Computed values

With SevenNet-0 (machine-learned potential), we obtain for a neutral Ge vacancy (site 5 of 10) in SnGe10Si (Cm) (36-atom cell, from the pure elements) (remark: doubtful: a label or description may not fit the structure that was computed) a defect formation energy of 0.89 eV.